{"compound": "α-phase Al2O3(0001) surface after hydroxylation, with an areal density of bridging OH of 15.3 nm⁻²", "system": "reaction O-AlMe(OiPr)* + H2O2 → O-Al(OMe)(OiPr)* + H2O (oxidant's insertion; following O-H* + AlMe2(OiPr) → O-AlMe(OiPr)* + CH4; the grafted Al is bonded to one O and one OH of the surface), periodic surface cell, 1.37 nm²", "method": "r2SCAN+rVV10", "Bader partial charge of the reacting aluminum atom at the transition state [e]": 2.58, "Bader partial charge of the reacting carbon atom at the transition state [e]": -0.41, "Bader partial charge of the reacting hydrogen atom at the transition state [e]": 0.61}
{"compound": "bare Nb(110)", "system": "reaction AlMe3 → AlMe2* + Me* (dissociative adsorption), 1.23 nm² cell", "method": "r2SCAN+rVV10", "Bader partial charge of the reacting aluminum atom at the transition state [e]": 1.25, "Bader partial charge of the reacting carbon atom at the transition state [e]": -0.74}